First-principles data

(010)-oriented SrYAgSe3 surface (Cmcm, no. 63), outermost layer Sr, subsurface 2 Se, from the bulk band edges by HSE06 hybrid DFT => ionization potential 3.65 eV
BaAg2PdF6 (C2/m, no. 12), barium vacancy by r2SCAN with HSE06 band edges => unpaired electrons (charge 0) 2, unpaired electrons (charge -1) 1, unpaired electrons (charge -2) 0.00
chalcopyrite CdGeP2 (I-42d), Ge vacancy, in the growth that favours it most by r2SCAN with HSE06 band edges (remark: further charges may be stable) => formation energy with Fermi level in mid gap 1.69 eV
ordered BeTe0.5S0.5 (I-42d, no. 122), nitrogen substitutional on sulfur, in the growth regime where the defect forms most readily by r2SCAN with HSE06 band edges (remark: further charges may be stable) => formation energy with Fermi level in mid gap 1.04 eV